DFT results

Within r2SCAN on HSE06 geometries, interstitial Zr in diamond cubic Si [Fd-3m] (charge 0, spin 1, about C3v symmetry, nucleus: Si with 4 Si at 2.33 to 2.35 Å, 4.54 Å from the atom with the most spin, mean of 6 alike) (remark: the ground state is unsure; not fully relaxed) is found to have a net spin on the atom (in its Voronoi cell) of 0.008 electrons.